DFT results

[r2SCAN with HSE06 band edges] Y2WO6 (P212121), interstitial W, in the growth that favours it most (remark: further charges may be stable; From another starting structure this defect rearranged the whole cell, so a lower form exists, its energies are upper limits, and its levels may be wrong): E_f(q = +3, E_F = E_VBM) = -6.02 eV, E_f(q = +2, E_F = E_VBM) = -3.37 eV, E_f(q = +1, E_F = E_VBM) = 0.17 eV, E_f(q = 0, E_F = E_VBM) = 4.30 eV
[r2SCAN with HSE06 band edges] CuBaSeF (P4/nmm), O_F, at the chemical potential limit most favorable to the defect: E_f(q = 0, E_F = E_VBM) = 0.66 eV, E_f(q = -1, E_F = E_VBM) = 0.76 eV
[r2SCAN with HSE06 band edges] tetragonal MoZnSr₂O₆, Al_Zn, at the chemical potential limit most favorable to the defect (remark: further charges may be stable): E_f(q = 0, E_F = E_VBM) = 0.06 eV
[r2SCAN with HSE06 band edges] Sr2ZrO4 (Pbam), Fe on Zr's site, in the growth that favours it most (remark: further charges may be stable): E_f(q = +2, E_F = E_VBM) = 0.92 eV, E_f(q = +1, E_F = E_VBM) = 0.00 eV, E_f(q = 0, E_F = E_VBM) = 1.24 eV
[r2SCAN with HSE06 band edges] TaSr₂N₃ (Cmc2₁), Srᵢ, at the chemical potential limit most favorable to the defect (remark: further charges may be stable): E_f(q = +2, E_F = E_VBM) = -0.92 eV
[r2SCAN with HSE06 band edges] Cu₂BaO₂ (I4₁/amd), Ba_Cu, at the chemical potential limit most favorable to the defect (remark: further charges may be stable): E_f(q = +1, E_F = E_VBM) = 0.37 eV, E_f(q = 0, E_F = E_VBM) = 2.93 eV
[r2SCAN with HSE06 band edges] V₂O₁₁Se₂ (C2/c), Cl_O, 8f site at (0.15, 0.12, 0.91), in equilibrium with the host's decomposition products: E_f(q = +1, E_F = E_VBM) = -0.09 eV
[r2SCAN with HSE06 band edges] Ca3WO6 (P21/c), W vacancy, in the growth that favours it most: E_f(q = +3, E_F = E_VBM) = 2.44 eV, E_f(q = +2, E_F = E_VBM) = 3.79 eV, E_f(q = +1, E_F = E_VBM) = 6.44 eV, E_f(q = 0, E_F = E_VBM) = 8.60 eV, E_f(q = -1, E_F = E_VBM) = 10.36 eV, E_f(q = -2, E_F = E_VBM) = 12.04 eV
[r2SCAN with HSE06 band edges] Zn₃Ca₃Te₂O₁₂ (Ia3̄d), Ca_Zn, at the chemical potential limit most favorable to the defect: E_f(q = +1, E_F = E_VBM) = 0.62 eV
[r2SCAN with HSE06 band edges] Ca6HfO8 (Fm-3m), Nb on Hf's site, in the growth that favours it most: E_f(q = +1, E_F = E_VBM) = -3.96 eV, E_f(q = 0, E_F = E_VBM) = 0.60 eV, E_f(q = -1, E_F = E_VBM) = 5.68 eV, E_f(q = -2, E_F = E_VBM) = 11.17 eV, E_f(q = -3, E_F = E_VBM) = 17.94 eV
[r2SCAN with HSE06 band edges] La2Zr2O7 (Fd-3m), Zr vacancy, in the growth that favours it most: E_f(q = +4, E_F = E_VBM) = 1.09 eV, E_f(q = +3, E_F = E_VBM) = 2.02 eV
[r2SCAN with HSE06 band edges] modified spinel magnesium orthosilicate, Cl_O, site 4e, (x, y, z) = (0, 0.25, 0.78), μ limit with the lowest defect E_form (remark: further charges may be stable): E_f(q = +1, E_F = E_VBM) = -1.40 eV, E_f(q = 0, E_F = E_VBM) = 5.14 eV
[r2SCAN with HSE06 band edges] Cd₄OS₃ (Pmn2₁), vanadium on the Cd site, lattice site 2a (0 0.82 0.45), growth environment most favourable for its incorporation (remark: further charges may be stable): E_f(q = +3, E_F = E_VBM) = -0.65 eV, E_f(q = +2, E_F = E_VBM) = -0.29 eV
[r2SCAN with HSE06 band edges] thortveitite-type zinc pyrophosphate, Znᵢ, at the chemical potential limit most favorable to the defect (remark: further charges may be stable): E_f(q = +1, E_F = E_VBM) = 0.08 eV
[r2SCAN with HSE06 band edges] monazite-type lanthanum vanadate, antisite vanadium on the La sublattice, at the chemical potential limit most favorable to the defect: E_f(q = +3, E_F = E_VBM) = -3.47 eV, E_f(q = +2, E_F = E_VBM) = -3.02 eV, E_f(q = +1, E_F = E_VBM) = -0.46 eV, E_f(q = 0, E_F = E_VBM) = 2.12 eV, E_f(q = -1, E_F = E_VBM) = 5.64 eV, E_f(q = -2, E_F = E_VBM) = 10.64 eV
[r2SCAN with HSE06 band edges] magnesium metagermanate (MgGeO₃) (Pbca), Sb_Ge, 8c site at fractional coordinates (0.04, 0.73, 0.65), growth optimized for forming this defect: E_f(q = +1, E_F = E_VBM) = -1.23 eV, E_f(q = 0, E_F = E_VBM) = 2.27 eV, E_f(q = -1, E_F = E_VBM) = 6.16 eV
[r2SCAN with HSE06 band edges] TiSr₂O₃F₂ (P4/nmm), Al_Ti, at the chemical potential limit most favorable to the defect (remark: further charges may be stable): E_f(q = 0, E_F = E_VBM) = 1.25 eV
[r2SCAN with HSE06 band edges] K₂GeI₆O₁₈ (R3̄), Oᵢ, chemical potential limit: equilibrium with host decomposition phases: E_f(q = +3, E_F = E_VBM) = -1.39 eV, E_f(q = +2, E_F = E_VBM) = -0.84 eV, E_f(q = +1, E_F = E_VBM) = 0.31 eV
[r2SCAN with HSE06 band edges] BaTiO3 (C2221), Cl on O's site, site 4b at 0 0.52 0.25, in the growth that favours it most (remark: further charges may be stable): E_f(q = +1, E_F = E_VBM) = -1.76 eV
[r2SCAN with HSE06 band edges] Ti3GeO8 (C222), F on O's site, site 8l at 0.25 0.46 0.75, in the growth that favours it most (remark: further charges may be stable): E_f(q = 0, E_F = E_VBM) = 0.60 eV
[r2SCAN+rVV10 with HSE06 band edges] CdCu₂GeTe₂Se₂ (Fmm2), Mn_Cu, at the chemical potential limit most favorable to the defect (remark: further charges may be stable): E_f(q = +1, E_F = E_VBM) = 0.30 eV
[r2SCAN with HSE06 band edges] 2H-barium nickelate, Ba_Ni, at the chemical potential limit most favorable to the defect (remark: further charges may be stable): E_f(q = +2, E_F = E_VBM) = 3.07 eV, E_f(q = +1, E_F = E_VBM) = 4.62 eV, E_f(q = 0, E_F = E_VBM) = 6.42 eV, E_f(q = -1, E_F = E_VBM) = 8.28 eV
[r2SCAN with HSE06 band edges] Y2(CN2)3 (C2/m), Hf on Y's site, in equilibrium with the phases into which the crystal would decompose (remark: further charges may be stable): E_f(q = +1, E_F = E_VBM) = -0.26 eV
[r2SCAN with HSE06 band edges] Mg6CdZnO8 (P4/mmm), Cd on Zn's site, in the growth that favours it most: E_f(q = 0, E_F = E_VBM) = 0.90 eV